Calculated properties

Task: estimate the r2SCAN on r2SCAN+rVV10 geometries result for a surface Hf atom (bonded to 6 O, and to F of the adsorbate; 1.6 Å below the adsorbate-free surface's top heavy atom; one of 3 alike) beside the adsorbed product of the step WF5* → WF4* + F* (earlier: WF6 dissociates at its bond to F) on clean (-111)-oriented monoclinic HfO<sub>2</sub> surface (adsorbate coverage of 0.76 per nm²) (remark: the product may have lower forms).
Answer: Bader charge of Hf (ground state) 2.67 e and Bader charge of Hf (with the core hole, counting its charge) 2.82 e